triclinic Bi12Ta3WO28 (#1)
functional: r2SCAN meta-GGA
density: 9.28 g/cm³
energy above competing phases: 40 meV/atom
cohesive energy: 4.98 eV/atom

Fe8Ga (I4/mmm)
functional: r2SCAN meta-GGA
volume: 11.9 Å³ per atom